Computed values

At the r2SCAN+U level, monoclinic Ni₂FeF₇ (C2/c) shows a maximum local magnetic moment of 4.05 Bohr magnetons, a Js of 0.00 T and an energy of the lowest non-ferromagnetic order relative to the ferromagnetic state of -51 meV per magnetic atom.
At the DFT (r2SCAN) level, Mg3ScN3 (R-3m) shows an E_form of -1.2 eV/atom.
At the DFT (r2SCAN) level, tetragonal Cs₂CaMgMn₂Bi₄ (P4₂/mcm) shows an E_form of -0.4 eV/atom.
At the DFT (r2SCAN) level, orthorhombic LaY₂H₆ (Immm) shows a shear modulus of 49 GPa and a tensile modulus of 121 GPa.
According to DFT (r2SCAN), CoRu3Ga4 (P4/mmm) has an incompressibility of 207 GPa.
At the DFT (r2SCAN) level, monoclinic MgGa₂O₂ (P2₁/m) shows a net magnetic moment μ of 0.0 μB per atom.
According to r2SCAN+rVV10, monoclinic MgC (P2₁/m) has a volume per atom of 15 A^3/atom.
At the DFT (r2SCAN) level, VAs2O6 (P-31m) (start: r²SCAN) shows an Eg (r2SCAN starting point of G0W0) of 0.71 eV.
At the DFT (PBEsol) level, the (100) surface of B20 CoSi (P2₁3) (NM calculation) shows an E_surf of 2.3 J/m2.
At the DFT (r2SCAN) level, Ba2BiSbO6 (Fm-3m) shows a theoretical density of 7.38 g cm⁻³, an E_hull (compound itself excluded from the hull) of 7 meV atom⁻¹ and an atomisation energy per atom of 4.82 eV/atom.
According to r2SCAN+rVV10, rhombohedral Mo₂S₅ (R3̄m) (remark: the magnetic order is undecided) has a net magnetic moment μ of 0.0 μB per atom.
According to DFT (r2SCAN), cubic PrPtPb (F4̄3m) has a projected density of states (PDOS) of platinum d orbitals at EF of 0.66 per eV per Pt atom.
At the DFT (r2SCAN) level, cubic Cd₄O₃Te (P4̄3m) shows a shear modulus of 11 GPa and a tensile modulus of 32 GPa.
According to r2SCAN+rVV10, the (110) surface of KSbTe2 (C2/c) has an ionization potential (IP) of 4.1 eV.
At the DFT (r2SCAN) level, tetragonal Nb₅Co₄Ge (P4/mmm) shows a net magnetic moment μ of 0.0 μB per atom.
At the r2SCAN+rVV10 level, rhombohedral AlRhS₃ (R3̄) shows a theoretical density of 4.38 g cm⁻³ and an atomisation energy per atom of 4.61 eV/atom.